formula	symmetry	case	functional	calculated min. direct gap [eV]
Al₄GaBAs₆	Cm, no. 8	-	PBEsol+D3(BJ)	0.594
ordered Ga₀.₅Al₀.₅N	Pmc2₁, no. 26	-1% biaxial strain in the (001) plane	DFT (PBEsol)	3.016